{"formula": "tetragonal Pd5SnP", "sg": "P4/mmm, tetragonal", "xc": "DFT (r2SCAN)", "CIELAB lightness": 82, "CIELAB a* (+ red, − green)": -1, "color parameter b*": 5, "C* value in CIELAB color space": 5}
{"formula": "orthorhombic MnFeP2", "sg": "Pmc21, orthorhombic", "xc": "DFT (r2SCAN)", "avg. Bader vol. (Mn) [Å3]": 9.3, "avg. Bader vol. (Fe) [Å3]": 9.5, "avg. Bader vol. (P) [Å3]": 14.3}